Computed values

Task: estimate the AM05 result for intermetallic Ti5Ru [P4/mmm].
Answer: formation energy -0.21 eV per atom